Calculated properties

## ScInGa$_2$O$_6$ (scandium indium gallium oxide) [R3]
r²SCAN results
lattice parameter a: 5.224 angstrom
c: 13.81 angstrom